compound & symmetry & system & theory & remark & result \\
\hline
HfZr$_{2}$Rh$_{3}$ & - & (001)-oriented slab, thickness ≈ 15 Å, indices referred to the ordered cell, Co substituted for the outermost Rh & HISS & - & WF 4.05 eV \\
Ag$_{3}$CuIn$_{4}$Te$_{8}$ & P$\bar{4}$ & Cd-on-In substitution (CdIn) (site 2 of 3), 1-in-8 replacement & DFT-r2SCAN & - & a-axis lattice constant 6.391 Å; c-axis lattice parameter 12.91 Å; average nearest-neighbor distance at the 4-coordinate dopant site 2.830 Å; relative variation of the volume per atom -0.475 % \\
Sr$_{2}$Ca$_{3}$LaTe$_{6}$ & C2/m & - & DFT-r2SCAN & - & density of electronic states g(E) within roughly 0.4 eV on either side of the Fermi level 0.295 states/eV per atom \\
BaAgO$_{2}$ & P4/mmm & Au-on-Ag substitution (AuAg) (site 1 of 2), 25% Au doping & BLYP & - & theoretical largest eigenvalue gap in the neighborhood of the Fermi level 0.323 eV; theoretical gap between the highest occupied and lowest unoccupied levels 0.000 eV \\
B-Nb$_{2}$O$_{5}$ & - & Y-on-Nb substitution (YNb), 8.33% Y doping & DFT-HSE06 & - & theoretical gap between the highest occupied and lowest unoccupied levels 2.082 eV; total magnetization of the cell 2 μ_B; largest local magnetic moment (spin contribution) 0.697 μ_B \\
Pt4AuCu & P4/mmm & (110) surface, 3.9 Å film & DFT-PBEsol & - & density of electronic states g(E) within roughly 0.2 eV on either side of the Fermi level 1.734 states/eV per atom \\
SO$_{3}$ & P2$_{1}$/c & B-on-S substitution (BS), 1-in-8 replacement & LDA+U & - & theoretical largest eigenvalue gap in the neighborhood of the Fermi level 3.960 eV; theoretical gap between the highest occupied and lowest unoccupied levels 0.222 eV \\
Zr$_{2}$Mo$_{3}$Si$_{4}$ & P2$_{1}$/c & - & DFT-r2SCAN & - & theoretical E$_{gap}$ 0.00 eV \\
Mo$_{2}$Al$_{2}$B$_{7}$C & Fmm2 & widely separated impurity pair & HISS & doubtful: it includes the strain energy of another functional's geometry & pair binding energy (negative = bound) -0.179 eV \\
Pd$_{2}$Ni & I4/mmm & (0 0 1) surface plane, 5.4 Å slab & DFT-PBEsol & - & WF 5.10 eV \\
K$_{4}$HClBr$_{2}$ & P2/m & S-on-Cl substitution (SCl), 1-in-4 replacement & DFT-PBEsol & doubtful: differences from other cells or methods may come from unequal k-meshes, smearings or other settings & largest local magnetic moment (spin contribution) 0.477 μ_B \\
Ca$_{4}$OCl$_{6}$ & P6$_{3}$mc & S-on-O substitution (SO), 1-in-4 replacement & DFT (LDA) & doubtful: it includes the strain energy of another functional's geometry & substitution energy 3.99 eV \\
Sr2InGa3O8 & R-3m & - & DFT-HSE06 & - & Hill-averaged shear modulus G$_{H}$ 33.45 GPa; VRH Young's modulus 93.26 GPa; mixing enthalpy with respect to Fd$\bar{3}$m SrIn$_{2}$O$_{4}$ and Fd$\bar{3}$m SrGa$_{2}$O$_{4}$ 6.022 meV/atom; Hill-averaged Poisson ratio 0.394; longitudinal sound speed in the polycrystalline material 5.802 km/s; transverse acoustic velocity v$_{T}$ in polycrystalline form 2.426 km/s \\
PtNi5Ga2 & I4/mmm & Al substituting for Ga, 1 in 8 & TASK & - & density of electronic states g(E) within roughly 0.4 eV on either side of the Fermi level 0.676 states/eV per atom; spin polarisation in the vicinity of the Fermi level -58.48 %; total magnetization of the cell 7.62 μ_B; largest local magnetic moment (spin contribution) 0.437 μ_B \\
L12 Fe$_{3}$Pt & Pm$\bar{3}$m & Pd-on-Pt substitution (PdPt), 1-in-8 replacement & DFT-r2SCAN & - & density of electronic states g(E) within roughly 0.4 eV on either side of the Fermi level 0.851 states/eV per atom; spin polarisation in the vicinity of the Fermi level -75.33 %; total magnetization of the cell 74.6 μ_B; largest local magnetic moment (spin contribution) 3.093 μ_B \\
La$_{3}$Ir$_{8}$In & R3m & Ge-on-In substitution (GeIn), 1-in-4 replacement & DFT-r2SCAN & - & a-axis lattice constant 5.440 Å; c-axis lattice parameter 26.26 Å; average nearest-neighbor distance at the 16-coordinate dopant site 3.259 Å; relative variation of the volume per atom 0.255 % \\
Be3ZnCd2Se3Te3 & P31m & - & DFT-HSE06 & - & theoretical E$_{gap}$ 2.33 eV \\
RbAgS$_{3}$ & C2/c & (0 0 1) surface plane, 10.5 Å slab & DFT-r2SCAN & - & IP 4.79 eV \\
Mo2CSi & P-6m2 & V substituting for Mo, 1 in 18 & DFT-HSE06 & - & substitution energy -0.28 eV \\
BaCuZn$_{2}$ & R$\bar{3}$m & (11$\bar{2}$0) surface plane, 8.5 Å slab & DFT-HSE06 & - & WF 2.80 eV \\
Y$_{2}$ZnAl & P4/mmm & - & SevenNet-l3i5 (machine-learned potential) & - & formation energy per atom -0.41 eV per atom \\
Hf2ZrTiSi8 & C222 & Al substituting for Si (next to 2 Hf, 5 Si, 2 Ti and 1 Zr), 12.5% Al & DFT-PBEsol & - & density of electronic states g(E) within roughly 0.4 eV on either side of the Fermi level 0.431 states/eV per atom \\
Rb$_{2}$PoCl$_{6}$ & I4/m & (1 0 1) surface plane, 17.9 Å slab & HSEsol & - & theoretical E$_{gap}$ 4.27 eV \\
PtSnTe & Pca2$_{1}$ & - & PET-OMAD-S (machine-learned potential) & - & wavenumber of the lowest-lying optical phonon at the Brillouin zone centre (negative if imaginary) 63.23 cm-1 \\
Hf$_{3}$Ge$_{2}$ & P4/mbm & Ta-on-Hf substitution (TaHf) (6-fold site), 4.17% Ta doping & DFT-r2SCAN & - & a-axis lattice constant 7.106 Å; c-axis lattice parameter 3.688 Å; average nearest-neighbor distance at the 6-coordinate dopant site 2.774 Å; relative variation of the volume per atom -0.663 % \\
AuAgGe4P4 & P2/c & - & DFT-PBEsol & - & theoretical E$_{gap}$ 0.00 eV \\
Ge6S3SeTe2 & P1 & As substituting for Te (site 1 of 2), 1 in 4 & DFT-r2SCAN & doubtful: it includes the strain energy of another functional's geometry & substitution energy 0.43 eV \\
Sb2CrS6 & C2/m & sheet, 1 layer & DFT-HSE06 & - & density of electronic states g(E) within roughly 0.2 eV on either side of the Fermi level 0.296 states/eV per atom; spin polarisation in the vicinity of the Fermi level -44.66 %; largest local magnetic moment (spin contribution) 2.882 μ_B \\
MgGeSbAs & I212121 & - & DFT-PBEsol & - & formation energy per atom -0.12 eV per atom \\
ZrNbSb & Pnma & (100) surface, 3.7 Å film & DFT-r2SCAN & - & E$_{surf}$ 1.95 J/m2 \\
Na$_{2}$ZrF$_{6}$ & P$\bar{3}$1m & neutral Ar in an interstitial position (Ar$_{\mathrm{i}}$), relative to the pure elements, supercell of 27 atoms & DFT-HSE06 & doubtful: it includes the strain energy of another functional's geometry & E$_{f}$ 2.14 eV \\
ordered ZnS$_{0.125}$Se$_{0.125}$Te$_{0.75}$ & Pmm2 & neutral Te-on-Zn antisite defect (TeZn) (next to 1 S, 1 Se and 2 Te), relative to the pure elements, supercell of 32 atoms & MACE-MPA-0+D3(BJ) (machine-learned potential) & - & E$_{f}$ 2.31 eV \\